Calculated properties

Ni3 O5 Ti1 (R$\bar{3}$m) by r2SCAN+U -> calculated density 5.53 g/cc, E$_{compound}$ − E$_{competing}$ phases 15 meV per atom
Cr1 I1 Po1 (F$\bar{4}$3m) by r2SCAN+rVV10 -> calculated density 6.91 g/cc, E$_{compound}$ − E$_{competing}$ phases -31 meV per atom, cohesive energy (E$_{coh}$) 2.97 eV/atom